{"formula": "AuCd", "sg": "No. 187", "case": "(11-20)-oriented surface, t_film = 7.6 Å", "xc": "GGA-PBEsol", "avg. NN distance r_NN [angstrom]": 2.819, "slab thickness between the outermost nuclei [angstrom]": 6.184, "shortest interatomic distance [angstrom]": 2.793}
{"formula": "BiSbTe3", "sg": "No. 11", "case": "2D form, number of layers: 1", "xc": "PBE+D3(BJ)", "avg. NN distance r_NN [angstrom]": 3.025, "geometric thickness (center to center of the outermost atoms) [angstrom]": 7.507, "a [angstrom]": 4.291, "lattice parameter b [angstrom]": 7.445}
{"formula": "Bi2Sb4Te6Se3", "case": "2D form", "xc": "r²SCAN", "avg. NN distance r_NN [angstrom]": 2.937, "geometric thickness (center to center of the outermost atoms) [angstrom]": 7.496, "a [angstrom]": 4.247, "lattice parameter b [angstrom]": 22.13, "mean interatomic distance between tellurium and its 3 nearest neighbouring atoms [angstrom]": 3.053, "mean interatomic distance between selenium and its 3 nearest neighbouring atoms [angstrom]": 2.918}
{"formula": "TaPbSe2", "sg": "P-6m2", "case": "(11-20) surface, 8.5 Å film", "xc": "LDA", "avg. NN distance r_NN [angstrom]": 2.616, "slab thickness between the outermost nuclei [angstrom]": 7.113, "shortest interatomic distance [angstrom]": 2.439}
{"formula": "NbSSe", "sg": "No. 164", "case": "2D form, number of layers: 1", "xc": "PBE+D3(BJ)", "avg. NN distance r_NN [angstrom]": 2.512, "geometric thickness (center to center of the outermost atoms) [angstrom]": 3.244, "a [angstrom]": 3.373}
{"formula": "TiIrSi2", "sg": "No. 11", "case": "(001)-oriented surface, t_film = 12.0 Å", "xc": "r²SCAN", "avg. NN distance r_NN [angstrom]": 2.413, "slab thickness between the outermost nuclei [angstrom]": 11.32, "shortest interatomic distance [angstrom]": 2.365}
{"formula": "CuAl4", "sg": "No. 87", "case": "(001)-oriented surface, t_film = 5.9 Å", "xc": "GGA-PBEsol", "avg. NN distance r_NN [angstrom]": 2.634, "slab thickness between the outermost nuclei [angstrom]": 4.239, "shortest interatomic distance [angstrom]": 2.539}
{"formula": "Bi2Te3 (bismuth(III) telluride)", "sg": "No. 166", "case": "2D form, 3-layer", "xc": "PBE+D3(BJ)", "avg. NN distance r_NN [angstrom]": 3.100, "geometric thickness (center to center of the outermost atoms) [angstrom]": 27.81, "average spacing between adjacent layers [angstrom]": 10.14}
{"formula": "fluorite-type PtSn2", "sg": "Fm-3m", "case": "(111) surface, 11.2 Å film", "xc": "GGA-PBEsol", "avg. NN distance r_NN [angstrom]": 2.751, "slab thickness between the outermost nuclei [angstrom]": 9.264, "shortest interatomic distance [angstrom]": 2.702}
{"formula": "Ca2InN", "sg": "No. 63", "case": "(001)-oriented surface, t_film = 12.5 Å", "xc": "GGA-PBE", "avg. NN distance r_NN [angstrom]": 2.522, "slab thickness between the outermost nuclei [angstrom]": 10.32, "shortest interatomic distance [angstrom]": 2.337}
{"formula": "In2SeS", "sg": "No. 8", "case": "2D form, number of layers: 1", "xc": "r²SCAN+D3(BJ)", "avg. NN distance r_NN [angstrom]": 2.574, "geometric thickness (center to center of the outermost atoms) [angstrom]": 3.245, "a [angstrom]": 3.968, "lattice parameter b [angstrom]": 11.02}
{"formula": "Ga2GeTe", "sg": "No. 160", "case": "(11-20)-oriented surface, t_film = 4.2 Å", "xc": "LDA", "avg. NN distance r_NN [angstrom]": 2.468, "slab thickness between the outermost nuclei [angstrom]": 2.986, "shortest interatomic distance [angstrom]": 2.420}
{"formula": "dhcp Co", "sg": "P63/mmc", "case": "(0001) surface, 6.1 Å film", "xc": "GGA-PBE", "avg. NN distance r_NN [angstrom]": 2.444, "slab thickness between the outermost nuclei [angstrom]": 3.954, "shortest interatomic distance [angstrom]": 2.444}
{"formula": "Y2ScInN4", "sg": "No. 12", "case": "(010)-oriented surface, t_film = 5.0 Å", "xc": "GGA-PBEsol", "avg. NN distance r_NN [angstrom]": 2.175, "slab thickness between the outermost nuclei [angstrom]": 3.340, "shortest interatomic distance [angstrom]": 2.083}
{"formula": "Ni2Ga3", "sg": "No. 164", "case": "(0001)-oriented surface, t_film = 9.9 Å", "xc": "GGA-PBE", "avg. NN distance r_NN [angstrom]": 2.448, "slab thickness between the outermost nuclei [angstrom]": 8.335, "shortest interatomic distance [angstrom]": 2.430}
{"formula": "Sb2GaP2As", "sg": "No. 8", "case": "2D form, 2-layer", "xc": "PBE+D3(BJ)", "avg. NN distance r_NN [angstrom]": 2.481, "geometric thickness (center to center of the outermost atoms) [angstrom]": 18.62, "average spacing between adjacent layers [angstrom]": 10.17}